First-principles data

With r2SCAN+D3(BJ)-ATM, we obtain for δ′-Al3Li (shear strain of +6.75% between the [001] and [110] directions) a lowest q = 0 optical phonon frequency ν_opt (minus sign if imaginary) of 210.0 cm⁻¹.
With PET-MAD-S 1.6 (machine-learned potential), we obtain for monoclinic VZrSi2 in P2_1/m, monoclinic a lowest q = 0 optical phonon frequency ν_opt (minus sign if imaginary) of 158.9 cm⁻¹.
With SevenNet-0 (machine-learned potential), we obtain for AuAlZr2O6 in Pmm2 a lowest q = 0 optical phonon frequency ν_opt (minus sign if imaginary) of 19.14 cm⁻¹.
Calculations on trigonal Ge3Sn in P-3m1, trigonal (biaxial ε∥ = -1.6%, (0001) plane) with GFN1-xTB (tight binding) yield a lowest q = 0 optical phonon frequency ν_opt (minus sign if imaginary) of 26.13 cm⁻¹.
With SevenNet-0 (machine-learned potential), we obtain for tetragonal Hf2ScKO6 in P4/mmm, tetragonal a lowest q = 0 optical phonon frequency ν_opt (minus sign if imaginary) of -264.1 cm⁻¹.
Calculations on HfBrCl in P4/nmm with PET-OMat-S (machine-learned potential) yield a lowest q = 0 optical phonon frequency ν_opt (minus sign if imaginary) of 96.05 cm⁻¹.
With PBEsol, we obtain for orthorhombic Ti2SrPbO6 in Amm2, orthorhombic (in the unit cell of BaSrTi2O6) a lowest q = 0 optical phonon frequency ν_opt (minus sign if imaginary) of 15.11 cm⁻¹.
With r2SCAN, we obtain for tetragonal RhZr2 in I4/mcm, tetragonal (biaxial ε∥ = -2.25%, (001) plane) a lowest q = 0 optical phonon frequency ν_opt (minus sign if imaginary) of 99.30 cm⁻¹.
Calculations on orthorhombic GaIn3Se4 in Cmmm, orthorhombic (in the unit cell of In3GaTe4) with r2SCAN yield a lowest q = 0 optical phonon frequency ν_opt (minus sign if imaginary) of -110.9 cm⁻¹.
Calculations on a two-dimensional crystal of AlCl3 (strained -1% along both in-plane axes) with PET-MAD-S 1.6+D3(BJ) (machine-learned potential) yield a lowest q = 0 optical phonon frequency ν_opt (minus sign if imaginary) of 119.1 cm⁻¹.
With PBE+D3(BJ), we obtain for MoSeTe in P-6m2 (-1.5% biaxial strain in the (0001) plane) a lowest q = 0 optical phonon frequency ν_opt (minus sign if imaginary) of 32.24 cm⁻¹.
With PBE, we obtain for monoclinic ZnHg2Te3 in C2, monoclinic (ε_[100] = +0.5%, uniaxial) a lowest q = 0 optical phonon frequency ν_opt (minus sign if imaginary) of 22.94 cm⁻¹.